First-principles data

r2SCAN run on V2PdN [P6_3/mmc, #194] finished: calculated band-gap energy = 0.00 eV
r2SCAN run on Ta9O21(PO4) [I-4, #82] finished: rigidity modulus = 89 GPa, modulus of elasticity = 231 GPa
diffusion Monte Carlo on cohesion (with LDA's fixed nodes) run on Mg7Al22O40 [Cm, #8] finished: diffusion Monte Carlo cohesive energy = 6.11 eV/atom
r2SCAN run on Cu2GeSe2S (100) [Cmc2_1, #36] finished: surface energy σ = 0.20 J/m2
r2SCAN run on K2GeOS2 [P2_1/c, #14] finished: volumetric mass density = 2.58 g/cc, energy relative to competing phases = -9 meV/atom, E_coh = 3.81 eV/atom
r2SCAN run on Rh2FeGa [Fm-3m, #225] finished: magnetic moment per atom = 1.12 Bohr magnetons per atom
r2SCAN+U run on perovskite DyGaO3 (120) finished: surface energy σ = 1.59 J/m2
HSE06 run on Y2Si3O9 [P6_3/mcm, #193] finished: calculated lowest direct bandgap = 6.57 eV, calculated band-gap energy (incl. SOC) = 6.38 eV
r2SCAN run on Mn4SnSb3 [P-6m2] finished: largest atomic magnetic moment = 3.88 Bohr magnetons, magnetic polarization J = 0.98 T, absolute spin polarisation at the Fermi level = 12 %, magnetic energy difference ΔE = E_other − E_FM (lowest-energy other order) = 21 meV per magnetic atom
HSE06 run on Zn2HfO4 [P4_322, #95] finished: calculated band-gap energy = 4.64 eV
r2SCAN run on ScRuSi (102) [Pnma, #62] finished: surface energy σ = 1.79 J/m2
r2SCAN run on Hf5MnRu4 [P4/mmm, #123] finished: volumetric mass density = 13.58 g/cc, energy relative to competing phases = 26 meV/atom, E_coh = 6.76 eV/atom, Fermi-level density of states = 0.31 per eV per atom
r2SCAN run on Sm3CoGa2 [Pnma, #62] (remark: 4f moments left out) finished: largest atomic magnetic moment = 1.40 Bohr magnetons, magnetic polarization J = 0.00 T, absolute spin polarisation at the Fermi level = 0.00 %, magnetic energy difference ΔE = E_other − E_FM (lowest-energy other order) = -17 meV per magnetic atom
r2SCAN run on CrIn4 [Im-3m] finished: enthalpy of formation = 0.01 eV/atom
r2SCAN run on CrMnB2 [Amm2] finished: volume = 8.4 A^3/atom
diffusion Monte Carlo on cohesion (with LDA's fixed nodes, against r2SCAN) run on RbNa2BO3 [Pmmn, #59] finished: change in cohesive energy on going from DFT to diffusion QMC = 0.02 eV/atom